r2SCAN meta-GGA run on Ga16Ni3Sc4 (space group P4/mmm) finished: Sc 3d orbital occupancy per atom = 2.0, centre of gravity of the occupied Sc 3d states with respect to the Fermi energy = -2.56 eV, Ni 3d orbital occupancy per atom = 8.9, centre of gravity of the occupied Ni 3d states with respect to the Fermi energy = -2.80 eV, Ga 4s orbital occupancy per atom = 1.1, centre of gravity of the occupied Ga 4s states with respect to the Fermi energy = -7.08 eV
r2SCAN+rVV10 run on C9H10AgNO2 (space group P21) finished: energy above the hull (EAH) = 170 meV per atom, cohesion energy = 4.84 eV per atom, theoretical density = 2.14 g/cm³
r2SCAN+U run on WBaF7 (space group P21/m) finished: principal EFG component V_zz at the Ba site = -3.25 ×10²¹ V/m², EFG asymmetry parameter η at the Ba site = 0.84, absolute value of the nuclear quadrupole coupling constant of barium = 18.5 MHz, highest NQR transition frequency for Ba = 10.3 MHz, principal EFG component V_zz at the W site = 39.6 ×10²¹ V/m², EFG asymmetry parameter η at the W site = 0.08
r2SCAN+rVV10 run on AlS (space group C2/m) finished: closest Al–S contact distance = 2.32 Å